Calculated properties

Ta5NbN6 (Cm) by r²SCAN -> computed band gap 0.00 eV
CdMgTe4Zn2 (Cm, no. 8), -1.5% biaxial strain in the (001) plane by LDA -> computed band gap 1.25 eV
Ta3NbO10 (Pm), +2% biaxial strain in the (001) plane by GGA-PBEsol -> computed band gap 2.19 eV
ordered Ga0.5Al0.5N (P3m1, no. 156) by GGA-PBE -> computed band gap 2.44 eV
Sn2S3Se (Pm), +3% biaxial strain in the (100) plane, other dimensions held by LDA -> computed band gap 0.70 eV
GeHfO7Sc2 (Cm, no. 8), +2% biaxial strain in the (001) plane by GGA-PBE -> computed band gap 4.24 eV
AlBiS3 (R3c, no. 161) by PBE0@PBE -> computed band gap 2.70 eV
Mg3ZnO4 (P-6m2) by PBE+D4 -> computed band gap 2.38 eV